Calculated properties

Within r2SCAN+D3(BJ), the (100) SrO$_3$ surface [Aea2] (14.7 Å film) is found to have a γ$_{surf}$ of 0.66 J/m².